Within r2SCAN+rVV10, antipolar orthorhombic (Pbca) ZrO2 with Sc on 12.5% of the cation sites and F on 6.25% of the anion sites (stress-free, one quasi-random Zr28Sc4O60F4 cell) is found to have an effective coordination number of F of 2.9 and an average bond distance of F to its bonded neighbors of 2.220 Å.
Within r2SCAN+rVV10, monoclinic ZrO2 of space group P21/c doped with Ga at a 3.12% cation-site fraction and F at a 1.56% anion-site fraction (stress-free, Zr31GaO63F SQS supercell, one configuration) is found to have an effective coordination number of F of 3.0 and an average bond distance of F to its bonded neighbors of 2.240 Å.
antipolar orthorhombic HfO2 (Pbca) with 12.5% of the cations replaced by Y and 6.25% of the anions by F (stress-free, Hf28Y4O60F4 SQS supercell, one configuration) was studied in r2SCAN+rVV10, where its effective coordination number of F equals 2.8 and its average bond distance of F to its bonded neighbors equals 2.232 Å.
polar orthorhombic HfO2 (space group Pca2_1) with 12.5% of the cations replaced by La and 6.25% of the anions replaced by F (stress-free, Hf28La4O60F4 SQS supercell, one configuration) was studied in r2SCAN+rVV10, where its effective coordination number of F equals 2.6 and its average bond distance of F to its bonded neighbors equals 2.205 Å.
polar orthorhombic ZrO2 (space group Pca2_1) with 6.25% of the cations replaced by Sc and 3.12% of the anions replaced by F (stress-free, Zr30Sc2O62F2 SQS supercell, one configuration) was studied in r2SCAN+rVV10, where its effective coordination number of F equals 2.9 and its average bond distance of F to its bonded neighbors equals 2.218 Å.
Within r2SCAN+rVV10, monoclinic (P21/c) HfO2 with Sc on 12.5% of the cation sites and F on 6.25% of the anion sites (stress-free, one quasi-random Hf28Sc4O60F4 cell) is found to have an effective coordination number of F of 2.9 and an average bond distance of F to its bonded neighbors of 2.180 Å.
Within r2SCAN+rVV10, t-phase HfO2 (P42/nmc) doped with 12.5% Al (cation-site basis) and 6.25% F (anion-site basis) (stress-free, Hf28Al4O60F4 SQS supercell, one configuration) (remark: the tetragonal cell is distorted, and is tetragonal only on average) is found to have an effective coordination number of F of 1.7 and an average bond distance of F to its bonded neighbors of 1.975 Å.
antipolar orthorhombic (Pbca) HfO2 with Y on 6.25% of the cation sites and F on 3.12% of the anion sites (stress-free, one quasi-random Hf30Y2O62F2 cell) was studied in r2SCAN+rVV10, where its effective coordination number of F equals 3.0 and its average bond distance of F to its bonded neighbors equals 2.207 Å.